Computed values

Q: What does r²SCAN on r²SCAN+rVV10 geometries give for a surface Cu atom (bonded to 8 Cu, and to C and Mo of the adsorbate; 0.1 Å above the adsorbate-free surface's top heavy atom; one of 4 alike) beside reacted Mo(CO)6 (split into C5MoO5 (on Cu) and CO (on Cu)) on bare Cu(100) surface (surface coverage 0.99 nm⁻²) (remark: other products may be lower)?
A: The Bader charge of Cu (ground state) is 0.04 e and the Bader charge of Cu (with the core hole, counting its charge) is 0.53 e.